Calculated properties

interstitial hydrogen close to the interface of amorphous Al2O3 with the (001) face of In2O3 in the bixbyite structure (2.1 Å inside a-Al2O3 from interface 1, coordinated by 1 O (q = +1) or 1 Al (q = -1)) was studied in TASK (remark: one site in one model; one charge is only metastable; the same calculation in HSE06 missed its lab check), where its transition level above valence band of bixbyite In2O3 (+1/-1) equals 3.63 eV.